First-principles data

tetragonal Mg2WRh3 in P4/mmm, zinc dopant on a magnesium site, 1 in 8 by optB88-vdW → density of states within about 0.4 eV of the Fermi level 0.613 states/eV per atom
Mn4Co5Ga in P4/mmm, Ni substituting for Co (next to 6 Co and 8 Mn), 1 in 20 by r²SCAN → density of states within about 0.4 eV of the Fermi level 0.726 states/eV per atom, spin polarisation near the Fermi level 46.82 %, net spin moment of the cell 69.06 μB, largest spin moment on one atom 3.227 μB
ZrCuAl in P-6m2, (11-20) surface, 8.4 Å film by r2SCAN-L → density of states within about 0.4 eV of the Fermi level 0.860 states/eV per atom
tetragonal TiV5Sb2 in P-4m2, neutral antisite antimony on the titanium sublattice, 32-atom cell by r²SCAN → density of states within about 0.4 eV of the Fermi level 0.819 states/eV per atom